Calculated properties

1. CaPtGa6 in P4/mmm: PET-OMAD-S (machine-learned potential) C44 24.34 GPa, Voigt-Reuss-Hill Poisson ratio ν_VRH 0.376, polycrystalline longitudinal sound velocity 3.670 km s⁻¹, polycrystalline transverse sound velocity 1.636 km s⁻¹, Debye temperature from elastic constants 207.3 K
2. Ba2AuCuAs2 in P-6m2: PET-OMat-S (machine-learned potential) C44 25.78 GPa, Voigt-Reuss-Hill Poisson ratio ν_VRH 0.267, polycrystalline longitudinal sound velocity 3.591 km s⁻¹, polycrystalline transverse sound velocity 2.025 km s⁻¹, Debye temperature from elastic constants 223.1 K
3. CaLi in Pm-3m: HSE06 C44 10.73 GPa, Voigt-Reuss-Hill Poisson ratio ν_VRH 0.262, polycrystalline longitudinal sound velocity 4.869 km s⁻¹, polycrystalline transverse sound velocity 2.764 km s⁻¹, Debye temperature from elastic constants 286.8 K
4. Mn5Te4 in I4/m: MACE-MPA-0 (machine-learned potential) C44 30.35 GPa, Voigt-Reuss-Hill Poisson ratio ν_VRH 0.209